Simulation summary

amorphous Si3N4 with 4.3 NH2 and 4.3 NH per nm², reaction N-H* + MoO2Cl2 → N-MoO2Cl* + HCl at a full inhibitor layer of trichloro(propyl)silane (bound by Si(nPr)Cl3 + H* → SiC3H7Cl2* + HCl; 2.6 per nm²), less one molecule per cell,, 1.16 nm² cell, gas at 10 Pa / transition-state theory on optB88-vdW//r²SCAN+rVV10 (remark: not checked against measurements; from a constrained structure, not a true saddle; its edge-sharing tetrahedra may be unusually reactive; one patch of a glass that a learned potential made; the slab has a lower form; with estimated vibrations) / Arrhenius activation energy for reaction from the adsorbed state (400 °C): 1.08 eV / log10 of the forward rate constant from the adsorbed state (s⁻¹) at 400 °C: 4.2 / log10 of the reaction probability per impingement at T = 400 °C: -8.0
amorphous WO3 slab with a surface OH density of 4.1 per nm², modeling the native oxide on tungsten, reaction RuO4 → RuO4 (which only trades O with the surface, and is left with no bond to it), at a gas pressure of 10 Pa, in a 1.46 nm² simulation cell / transition-state theory on HSE06-D3(BJ)//r²SCAN+rVV10 (remark: r2SCAN+rVV10 missed its lab check on sticking probabilities; one patch of a glass that a learned potential made; the saddle covers only part of the step; the saddle may be that of another motion) / Arrhenius activation energy for reaction from the adsorbed state (250 °C): 1.25 eV / log10 of the forward rate constant from the adsorbed state (s⁻¹) at 250 °C: -0.4 / lg(rf / s⁻¹) per site, reverse reaction excluded, T = 250 °C: -7.4
methylated amorphous SiO2 with 2.8 Si-CH3/nm² and 1.4 OH/nm² (model of SiOCH), reaction O-H* + Si2Cl6 → O-Si(SiCl3)Cl2* + HCl at a full inhibitor layer of (dimethylamino)trimethylsilane (bound by SiMe3(NMe2) + H* → SiC3H9* + C2H7N; 0.7 per nm²), at a gas pressure of 10 Pa, in a 1.45 nm² simulation cell / transition-state theory on rev-vdW-DF2//r²SCAN+rVV10 (remark: not checked against measurements; one patch of a glass that a learned potential made; the slab may have a lower form; with estimated vibrations) / Arrhenius activation energy for reaction from the adsorbed state (400 °C): 1.31 eV / log10 of the forward rate constant from the adsorbed state (s⁻¹) at 400 °C: 1.7 / log10 of the reverse rate constant in s⁻¹ at 400 °C: 2.8 / Arrhenius activation energy of the gaseous product's desorption step, 400 °C: 0.22 eV / log10 k in s⁻¹ for the product desorption step at 400 °C: 12.8 / log10 of the reaction probability per impingement at T = 400 °C: -12.8
clean Cu(111), reaction HfCp(NMe2)3 → C11H22HfN3* + H* (by C-H scission; HfCp(NMe2)3 = (cyclopentadienyl)tris(dimethylamido)hafnium) at a full inhibitor layer of 1,3-dimethylimidazol-2-ylidene (bound by IMe → C5H7N2* + ½ H2; 3.4 per nm²), at a gas pressure of 10 Pa, in a 1.48 nm² simulation cell / transition-state theory on r²SCAN+rVV10 (remark: not checked against measurements; the inhibitors move aside, over an unknown barrier; with estimated vibrations) / Arrhenius activation energy for reaction from the adsorbed state (250 °C): 1.65 eV / log10 of the attempt frequency for reaction from the adsorbed state in s⁻¹ at 250 °C: 12.7 / log10 of the forward rate constant from the adsorbed state (s⁻¹) at 250 °C: -3.1 / log10 of the reaction probability per impingement at T = 250 °C: -15.4
bare W(110), reaction Si2Cl6 → Si2Cl3* + Cl* + Cl* + Cl* (in which further bonds part too), 1.13 nm² cell, gas at 10 Pa / transition-state theory on rev-vdW-DF2//r²SCAN+rVV10 (remark: this method missed its lab check on sticking probabilities; a lower, reacted state exists) / Arrhenius activation energy for reaction from the adsorbed state (250 °C): 0.10 eV / log10 of the forward rate constant from the adsorbed state (s⁻¹) at 250 °C: 11.4 / log10 of the reaction probability per impingement at T = 250 °C: -0.5
bare TiN(100) surface, reaction [C4H9S]* + WCl5 → Cl* + [C4H9S]WCl4 at a full inhibitor layer of butanethiol (bound by BuSH → C4H9S* + ½ H2; 5.6 per nm²), at a gas pressure of 10 Pa, in a 1.78 nm² simulation cell / transition-state theory on rev-vdW-DF2//r²SCAN+rVV10 (remark: not checked against measurements; from a constrained structure, not a true saddle; other bonds change too; the reference layer relaxed to a lower form; the top may be a constrained point on the way into the layer; with estimated vibrations) / Arrhenius activation energy for reaction from the adsorbed state (400 °C): 2.94 eV / log10 of the forward rate constant from the adsorbed state (s⁻¹) at 400 °C: -9.8 / log10 of the reaction probability per impingement at T = 400 °C: -23.7
clean Ru(0001), reaction Hf(NMe2)4 → C8H23HfN4* + H* (by C-H scission; Hf(NMe2)4 = tetrakis(dimethylamido)hafnium) at a full inhibitor layer of methanesulfonic acid (bound by MeSO3H → CH3SO3* + ½ H2; 5.7 per nm²), less one molecule per cell,, at a gas pressure of 10 Pa, in a 1.57 nm² simulation cell / transition-state theory on optB88-vdW//r²SCAN+rVV10 (remark: not checked against measurements; the inhibitors move aside, over an unknown barrier; with estimated vibrations) / Arrhenius activation energy for reaction from the adsorbed state (250 °C): 0.81 eV / log10 of the forward rate constant from the adsorbed state (s⁻¹) at 250 °C: 5.3 / log10 of the reaction probability per impingement at T = 250 °C: -2.4
non-crystalline HfO2 with 6.7 surface OH groups per square nanometer, reaction O-H* + GeH4 → O-GeH3* + H2, at a gas pressure of 10 Pa, in a 1.19 nm² simulation cell / transition-state theory on r²SCAN+rVV10 (remark: this method missed its lab check on sticking probabilities; one patch of a glass that a learned potential made) / Arrhenius activation energy for reaction from the adsorbed state (250 °C): 1.46 eV / log10 of the attempt frequency for reaction from the adsorbed state in s⁻¹ at 250 °C: 10.3 / log10 of the forward rate constant from the adsorbed state (s⁻¹) at 250 °C: -3.7 / log10 of the reverse rate constant in s⁻¹ at 250 °C: -0.6 / log10 of the reaction probability per impingement at T = 250 °C: -14.8